Calculated properties

r²SCAN+rVV10 gives Cu3In2GaSe6 (C2) a ΔE_f of -0.54 eV per atom.
r²SCAN gives CaCo3Si2 (Imma) a ΔE_f of -0.40 eV per atom.
r²SCAN gives Sc17OsMo3O36 (P1) a ΔE_f of -3.33 eV per atom.
r²SCAN gives CuScSnS3 (Cmc21) a ΔE_f of -1.13 eV per atom.
r²SCAN gives SrCaO2 (I41/amd) a ΔE_f of -3.06 eV per atom.
r²SCAN predicts that Ta54C (P4/mmm) (NM calculation) has a ΔE_f of -0.02 eV per atom.
r²SCAN+rVV10 gives Hg3In2Se6 (R3) a ΔE_f of -0.44 eV per atom.
r²SCAN predicts that YNi7O12 (Im-3) has a ΔE_f of -1.40 eV per atom.
r²SCAN+U predicts that Li23CuMn4Cl32 (C2/m) has a ΔE_f of -1.92 eV per atom.
Experiment gives Bi2SnTe4 (R-3m) a formation enthalpy of -170.5 kJ/mol (298 K, EMF). r²SCAN+rVV10 gives Bi2SnTe4 (R-3m) a ΔE_f of -0.28 eV per atom.
r²SCAN predicts that Sc2Ta2C3 (R-3m) has a ΔE_f of -0.76 eV per atom.
r²SCAN predicts that Dy2Ir2Sn (P4/mbm) has a ΔE_f of -0.80 eV per atom.
r²SCAN gives SrMg2O3 (P-3m1) a ΔE_f of -2.79 eV per atom.
GGA-PBEsol gives La3ZrO (Pm-3m) a ΔE_f of -1.09 eV per atom.
r²SCAN+rVV10 predicts that Li13Sn5 (P-3m1) has a ΔE_f of -0.44 eV per atom.
r²SCAN+rVV10 predicts that SnGeSi2 (I-42d) has a ΔE_f of 0.10 eV per atom.
HSE06+D3 predicts that SrGeTeO6 (P312) has a ΔE_f of -1.93 eV per atom.
r²SCAN+rVV10 predicts that Mo2Te3Se (P21/m) has a ΔE_f of -0.40 eV per atom.
HSEsol predicts that Cs7TlPd4I24 (I-42m) has a ΔE_f of -0.85 eV per atom.
r²SCAN predicts that Rb2TiTeO6 (R3) has a ΔE_f of -2.10 eV per atom.
r²SCAN+rVV10 gives CdZnTe2 (I-42d) a ΔE_f of -0.52 eV per atom.
r²SCAN+rVV10 gives Hg2I3Br (Cm) a ΔE_f of -0.38 eV per atom.
r²SCAN gives cubic antiperovskite Ca3SbN a ΔE_f of -1.30 eV per atom.
r²SCAN predicts that Sr8Mn4Ge7SiO4S24 (Cm) has a ΔE_f of -1.50 eV per atom.